Simulation summary

compound	symmetry	case	theory	remark	result
zirconium oxide	Pca2_1	Ca incorporated on the Zr sublattice	DFT-r2SCAN	-	distance from the Ca atom to its nearest neighbour, O (charge -1) 2.23 Å; displacement of the Ca atom from the lattice site (charge -1) 0.07 Å
low quartz (silicon dioxide)	-	Ca incorporated on the Si sublattice	DFT-HSE06	this charge state isn't settled	distance from the Ca atom to its nearest neighbour, O (charge -2) 2.12 Å; displacement of the Ca atom from the lattice site (charge -2) 0.29 Å
ordered inverse spinel zinc orthostannate	P4_122	Ca incorporated on the Sn sublattice	DFT-r2SCAN	this charge state isn't settled	distance from the Ca atom to its nearest neighbour, O (charge +1) 2.20 Å; displacement of the Ca atom from the lattice site (charge +1) 0.30 Å
Si2ON2	Cmc21	Ca on Si's site	DFT-r2SCAN	this charge state isn't settled	distance from the Ca atom to its nearest neighbour, O (charge -2) 2.08 Å; displacement of the Ca atom from the lattice site (charge -2) 0.44 Å